Simulation summary

dissociative electron capture by gaseous HCHO to give CH2 + O⁻ by ωB97M-V//ωB97X-D3(BJ) (remark: not checked against measurements) -> minimum energy thermochemically required for the reaction at 0 K 6.23 eV
the gas-phase dissociative electron attachment e⁻ + ZrEtCl → ZrCl⁻ + C2H5 by PBE0-D3(BJ)//ωB97X-D3(BJ) (remark: not checked against measurements; a ground state's spin is unsure) -> minimum energy thermochemically required for the reaction at 0 K 1.95 eV
the gas-phase dissociative ionization e⁻ + B2(OH)4 → HOB(OH)B(O)OH + H⁺ + 2 e⁻, parent molecule: tetrahydroxydiboron by r2SCAN-D4//ωB97X-D3(BJ) (remark: not checked against measurements) -> minimum energy thermochemically required for the reaction at 0 K 17.79 eV
gas-phase DI channel e⁻ + ZrHF → 2e⁻ + ZrH⁺ + F by r2SCAN-D4//ωB97X-D3(BJ) (remark: not checked against measurements) -> minimum energy thermochemically required for the reaction at 0 K 13.49 eV
reaction SnH(OH)2(g) + e⁻ → SnH(OH)(g) + OH⁻(g) by ωB97M-V//ωB97X-D3(BJ) (remark: not checked against measurements) -> minimum energy thermochemically required for the reaction at 0 K 0.65 eV
gas-phase EI fragmentation pathway InH2(NH2) + e⁻ → InH(NH2) + H⁺ + 2e⁻ by B2GP-PLYP-D3(BJ)//ωB97X-D3(BJ) (remark: not checked against measurements) -> minimum energy thermochemically required for the reaction at 0 K 16.55 eV
dissociative electron capture by gaseous CoH2 to give CoH + H⁻ by CCSD(T)//ωB97X-D3(BJ) (remark: not checked against measurements; spin-contaminated) -> minimum energy thermochemically required for the reaction at 0 K 1.81 eV
Br⁻ + VBr2⁺ ion-pair channel of gas-phase VBr3 under electron impact by ωB97M-V//ωB97X-D3(BJ) (remark: not checked against measurements) -> minimum energy thermochemically required for the reaction at 0 K 8.43 eV
gas-phase dissociative ionization e⁻ + TaCl4(StBu) → TaCl4⁺ + StBu + 2 e⁻ by ωB97M-V//ωB97X-D3(BJ) (remark: not checked against measurements) -> minimum energy thermochemically required for the reaction at 0 K 9.84 eV
the gas-phase ion-pair formation e⁻ + ClO → O⁺ + Cl⁻ + e⁻ by r2SCAN-D4//ωB97X-D3(BJ) (remark: not checked against measurements) -> minimum energy thermochemically required for the reaction at 0 K 13.07 eV
the gas-phase ion-pair formation e⁻ + IrH2F2 → IrH2F⁺ + F⁻ + e⁻ by CCSD(T)//ωB97X-D3(BJ) (remark: not checked against measurements) -> minimum energy thermochemically required for the reaction at 0 K 10.30 eV
gas-phase DI channel e⁻ + IrOCl → 2e⁻ + IrO⁺ + Cl by B2GP-PLYP-D3(BJ)//ωB97X-D3(BJ) (remark: not checked against measurements) -> minimum energy thermochemically required for the reaction at 0 K 13.72 eV
the gas-phase dissociative electron attachment e⁻ + CF3CF=CHF → CHFCFCF2⁻ + F, parent molecule: (Z)-1,2,3,3,3-pentafluoropropene by B2GP-PLYP-D3(BJ)//ωB97X-D3(BJ) (remark: not checked against measurements) -> minimum energy thermochemically required for the reaction at 0 K 3.63 eV
H⁻ + TaO2⁺ ion-pair channel of gas-phase TaO2H under electron impact by CCSD(T)//ωB97X-D3(BJ) (remark: not checked against measurements) -> minimum energy thermochemically required for the reaction at 0 K 10.85 eV
gas-phase dissociative ionization e⁻ + AlPhCl2 → AlCl2⁺ + Ph + 2 e⁻ by r2SCAN-D4//ωB97X-D3(BJ) (remark: not checked against measurements) -> minimum energy thermochemically required for the reaction at 0 K 11.67 eV
dissociative electron capture by gaseous SnHI2 to give SnI2 + H⁻ by ωB97M-V//ωB97X-D3(BJ) (remark: not checked against measurements) -> minimum energy thermochemically required for the reaction at 0 K 0.49 eV
the gas-phase ion-pair formation e⁻ + RhF2 → RhF⁺ + F⁻ + e⁻ by ωB97M-V//ωB97X-D3(BJ) (remark: not checked against measurements) -> minimum energy thermochemically required for the reaction at 0 K 10.14 eV
the gas-phase ion-pair formation e⁻ + SiMe2Ph → SiMe2⁺ + Ph⁻ + e⁻ by B2GP-PLYP-D3(BJ)//ωB97X-D3(BJ) (remark: not checked against measurements) -> minimum energy thermochemically required for the reaction at 0 K 9.85 eV
gas-phase dissociative ionization e⁻ + SiH3(iBu) → SiH3⁺ + iBu + 2 e⁻ by CCSD(T)//ωB97X-D3(BJ) (remark: not checked against measurements) -> minimum energy thermochemically required for the reaction at 0 K 11.71 eV
the gas-phase dissociative electron attachment e⁻ + SiCl2I2 → SiClI2⁻ + Cl by r2SCAN-D4//ωB97X-D3(BJ) (remark: not checked against measurements) -> minimum energy thermochemically required for the reaction at 0 K 1.30 eV
gas-phase ion-pair formation e⁻ + GaMe(NMe2) → GaMe⁺ + NMe2⁻ + e⁻ by r2SCAN-D4//ωB97X-D3(BJ) (remark: not checked against measurements) -> minimum energy thermochemically required for the reaction at 0 K 8.91 eV
ion-pair production in the gas phase (e + MoCl4(OH) → MoCl4⁺ + OH⁻ + e) by PBE0-D3(BJ)//ωB97X-D3(BJ) (remark: not checked against measurements) -> minimum energy thermochemically required for the reaction at 0 K 9.66 eV
gas-phase dissociative electron attachment e⁻ + InMe(vinyl) → InMe + C2H3⁻ by r2SCAN-D4//ωB97X-D3(BJ) (remark: not checked against measurements) -> minimum energy thermochemically required for the reaction at 0 K 0.94 eV
gas-phase dissociative ionization e⁻ + SiMe(OH)3 → Si(OH)3⁺ + CH3 + 2 e⁻ by r2SCAN-D4//ωB97X-D3(BJ) (remark: not checked against measurements) -> minimum energy thermochemically required for the reaction at 0 K 10.65 eV